First-principles data

Compound; Space group; Case; Theory; Result
As2AlN3; R3; -; DFT (PBEsol); atomic volume 13 Å3/atom
2H-niobium disulfide; -; under 2 GPa; rSCAN; D(E) averaged from about 0.2 eV below to about 0.2 eV above EF 0.826 states/eV per atom